A Ca–Li defect pair (Ca$_{\mathrm{Al}}$–Li$_{\mathrm{Al}}$) in w-aluminium nitride (charge -2, spin 1/2, about Cs symmetry, nucleus: N with 3 Al at 1.82 to 1.83 Å and 1 Li at 1.98 Å, 3.07 Å from the atom with the most spin, mean of 2 alike) was studied in r²SCAN on HSE06 geometries, where its ¹⁴N nuclear quadrupole coupling constant equals -0.52 MHz and its integrated spin magnetization in the atom's Voronoi volume equals 0.034 electrons.